{"formula": "a-HfO2 slab with 6.7 surface OH per nm²", "case": "reaction GaCl3 → GaCl2* + Cl* at a full inhibitor layer of (dimethylamino)trimethylsilane (bound by SiMe3(NMe2) + H* → SiC3H9* + C2H7N; 2.5 per nm²), less one molecule per cell,, 1.19 nm² cell", "xc": "optB88-vdW//r2SCAN+rVV10", "remark": "not checked against measurements; one patch of a glass that a learned potential made", "reaction energy from the separated reactants to the adsorbed products [eV]": -2.00}